Computed values

Formula  Case  Theory  Remark  Fermi contact coupling A_iso of ¹⁷O [MHz]  ¹⁷O hyperfine coupling Axx (smallest-magnitude principal value) [MHz]  Intermediate-magnitude principal value of the ¹⁷O hyperfine tensor [MHz]  Largest-magnitude principal component of the oxygen-17 hyperfine interaction [MHz]
amorphous InGaZnO₄ with a low mass density of 5.53 g cm⁻³  O atom (neighbours Ga at 1.89 Å (which has 4 O), Zn at 1.99 Å (4 O), Ga at 2.10 Å (4 O), In at 2.25 Å (5 O); 2.25 Å from the defect) at an O vacancy (charge +1; the missing O was bonded to 1 In, 1 Ga and 2 Zn; nearest metals Ga at 1.8 Å, Zn at 2.0 Å, In at 2.3 Å, Zn at 2.6 Å and Ga at 3.5 Å)  LAK on r²SCAN geometries  not checked against measurements; a learned potential made the glass; this form is never the stable one in HSE06  -70.7  -62.4  -62.7  -87.0